Computed values

KAuS2 (Pmmm); DFT-PBEsol; formation enthalpy -0.6 eV per atom
PbHg2Se2Cl2 (I2_12_12_1); DFT-PBE; formation enthalpy -0.6 eV per atom
KLiCoS2 (P2_1/c); DFT-r2SCAN; formation enthalpy -1.1 eV per atom
La3Bi5O8Te4 (Cm); r2SCAN+D4; formation enthalpy -1.9 eV per atom
BaSiH2 (Pnma); DFT-r2SCAN; formation enthalpy -0.4 eV per atom
Ti9Os3Rh4 (Pm-3m); DFT-r2SCAN; formation enthalpy -0.7 eV per atom
CsZn4SbAs2 (P4/mmm); DFT-r2SCAN; formation enthalpy -0.3 eV per atom
Pd2SbSe3 (P2_1); DFT-r2SCAN; formation enthalpy -0.3 eV per atom
Hf3Ta2CP3 (P6_3/mcm); DFT-r2SCAN; formation enthalpy -1.0 eV per atom
Rb2K2Nb4V2O17 (P-3m1); r2SCAN+rVV10; formation enthalpy -2.7 eV per atom
CsPbVO4 (Pnma); DFT-r2SCAN; formation enthalpy -2.2 eV per atom
Np4Se7S3 (Pm); r2SCAN+rVV10; formation enthalpy -1.5 eV per atom
K2MnCl4 (I-42m); r2SCAN+U; formation enthalpy -1.9 eV per atom
TlAuSe3 (C2/c); vdW-DF3-opt2; formation enthalpy -0.1 eV per atom
CsMgP (P4/nmm); DFT-HSE06; formation enthalpy -0.7 eV per atom
Mn6VO8 (P-42m); r2SCAN+U; formation enthalpy -2.0 eV per atom